Calculated properties

According to HSE12s, AgAsIn2Te2 in I-4m2, #119 has a min. optical phonon freq. at Γ (imag. as negative) of 33.29 cm⁻¹.
According to SevenNet-0 (machine-learned potential), GeO8Zr3 in Pmmm, #47 has a min. optical phonon freq. at Γ (imag. as negative) of 57.74 cm⁻¹.
According to MACE-MPA-0 (machine-learned potential), LaO3Sc in Imma, #74 (remark: without LO-TO splitting) has a highest-frequency Γ mode without LO–TO splitting of 653 cm⁻¹.
According to PBEsol+DMFT, S5SeTi3 in Cm, #8 (using the Hf3S5Se cell parameters) has a maximum dynamically screened moment of a d shell in the paramagnetic state of 0.026 Bohr magnetons and a largest instantaneous d-shell magnetic moment of 1.419 Bohr magnetons.
According to MACE-MPA-0 (machine-learned potential), ordered Ta2Si0.25Ge0.75 in P422, #89 has a V/N of 16.7 Å3/atom.
At the PBEsol level, HfLi2Na2O4 in C2/m, #12 shows an E_form of -2.36 eV atom⁻¹.
At the r2SCAN level, MgO6WZn2 in R3, #146 shows a min. optical phonon freq. at Γ (imag. as negative) of 65.76 cm⁻¹.
At the PET-OMat-S (machine-learned potential) level, AlN5Sc2Y2 in R-3m, #166 shows a Voigt–Reuss–Hill shear modulus of 109.5 GPa, an E_VRH of 272.2 GPa, an elastic stiffness c11 of 327.7 GPa, an elastic stiffness c12 of 115.6 GPa, an elastic stiffness c13 of 81.08 GPa and an elastic stiffness c33 of 379.3 GPa.